Simulation summary

Compound & Space group & Theory & avg. NN distance at the Ca site (3 neighbors) [angstrom] \\
\hline
CaAsH & P21/m & DFT-HSE06 & 2.598 \\
Ca$_{2}$CN$_{2}$Cl$_{2}$ & C2/m & DFT-r2SCAN & 2.465 \\
Ca2La2O2S3 & C2/m & DFT-r2SCAN & 2.383 \\
CaPbCdO$_{2}$Cl$_{2}$ & Cm & DFT-r2SCAN & 2.295 \\
Ca2ZnO2Br2 & C2/m & DFT-r2SCAN & 2.277 \\